Computed values

GGA-PBEsol predicts that monoclinic PdFe8Pt3 (space group P2/m) has a mean atomic volume of 12.7 Å³/atom.
MACE-MPA-0 (machine-learned potential) gives hexagonal Y3FeIn5 (space group P-62m) (remark: not the ground state) a mean atomic volume of 24.1 Å³/atom.